Task: estimate the rSCAN result for Sr3CaS3O (P4/mmm) (remark: doubtful: the cell and its end members may not have kept one structure).
Answer: energy of mixing ΔE_mix (reference states: Sr3CaO4 and Sr3CaS4, both in space group Pm-3m) 176.6 meV per atom